- Mo<sub>2</sub>SSe<sub>3</sub> (No. 156), -1% biaxial strain in the (0001) plane: GW (G0W0 from PBE) calculated band gap 1.25 eV
- MnSe (No. 225), at 3 GPa: r2SCAN calculated band gap 0.00 eV; vs lab value: MnSe (NaCl type, Fm-3m) at ambient pressure: band gap 2.5 eV
- Pt<sub>2</sub>GeSi (No. 26), +3% biaxial strain in the (001) plane, other dimensions held: r2SCAN calculated band gap 0.00 eV
- TiSiTaC<sub>3</sub> (No. 20): PBE calculated band gap 0.00 eV